First-principles data

## Ba$_{3}$Ga$_{2}$Ge$_{2}$ (Immm)
r2SCAN with the coupling to phonons results
linear specific heat coefficient γ$_{el}$ (r2SCAN, incl. any SOC correction): 7.58 mJ/(mol K²)

## SrGaGe (P6$_{3}$/mmc)
r2SCAN with the coupling to phonons results
linear specific heat coefficient γ$_{el}$ (r2SCAN, incl. any SOC correction): 4.16 mJ/(mol K²)

## Ho$_{2}$Zn (I4/mmm)
r2SCAN with the coupling to phonons results
linear specific heat coefficient γ$_{el}$ (r2SCAN, incl. any SOC correction): 16.77 mJ/(mol K²)

## Al$_{3}$S$_{4}$ (Fd$\bar{3}$m)
r2SCAN with the coupling to phonons results
linear specific heat coefficient γ$_{el}$ (r2SCAN, incl. any SOC correction): 5.24 mJ/(mol K²)

## Ca$_{3}$Al$_{2}$GeAs (Imm2), spin-orbit: if heavy
r2SCAN with the coupling to phonons results
linear specific heat coefficient γ$_{el}$ (r2SCAN, incl. any SOC correction): 18.05 mJ/(mol K²)

## Ta2Te2S (P21/m)
Eliashberg theory (on r2SCAN's linear response, with PBEsol's spin-orbit correction) results
linear specific heat coefficient γ$_{el}$ (r2SCAN, incl. any SOC correction): 6.97 mJ/(mol K²)
anisotropic Eliashberg T$_{c}$ (r2SCAN, with any spin-orbit correction): 3.0 K
electron-phonon coupling strength from r²SCAN with any correction for spin-orbit interaction: 0.68
T$_{c}$ from the isotropic Eliashberg equations using r2SCAN with any SOC correction applied: 2.4 K
relative width of the superconducting gap distribution on the Fermi surface in r2SCAN, with any spin-orbit coupling correction: 85 %
clean-limit London penetration depth (r2SCAN, with any spin-orbit correction): 154 nm

## Ti2InN (P63/mmc)
r2SCAN with the coupling to phonons results
linear specific heat coefficient γ$_{el}$ (r2SCAN, incl. any SOC correction): 7.32 mJ/(mol K²)

## Sc4ZrN5 (Immm)
r2SCAN with the coupling to phonons results
linear specific heat coefficient γ$_{el}$ (r2SCAN, incl. any SOC correction): 4.16 mJ/(mol K²)

## NiAl$_{2}$ (Fm$\bar{3}$m), spin-orbit: if heavy
r2SCAN with the coupling to phonons results
linear specific heat coefficient γ$_{el}$ (r2SCAN, incl. any SOC correction): 3.91 mJ/(mol K²)

## Sc$_{3}$GeSe$_{2}$ (Immm)
r2SCAN with the coupling to phonons results
linear specific heat coefficient γ$_{el}$ (r2SCAN, incl. any SOC correction): 5.43 mJ/(mol K²)

## Sn$_{2}$Se$_{3}$ (tin sesquiselenide) (P$\bar{3}$m1)
Eliashberg theory (on r2SCAN's linear response, with PBEsol's spin-orbit correction) results
linear specific heat coefficient γ$_{el}$ (r2SCAN, incl. any SOC correction): 6.28 mJ/(mol K²)
anisotropic Eliashberg T$_{c}$ (r2SCAN, with any spin-orbit correction): 2.9 K
electron-phonon mass enhancement parameter λ: 0.74
T$_{c}$ from the isotropic Eliashberg equations using r2SCAN with any SOC correction applied: 2.7 K
relative width of the superconducting gap distribution on the Fermi surface in r2SCAN, with any spin-orbit coupling correction: 58 %
clean-limit London penetration depth (r2SCAN, with any spin-orbit correction): 102 nm

## Sr$_{7}$Pd$_{5}$ (C2/m)
r2SCAN with the coupling to phonons results
linear specific heat coefficient γ$_{el}$ (r2SCAN, incl. any SOC correction): 15.92 mJ/(mol K²)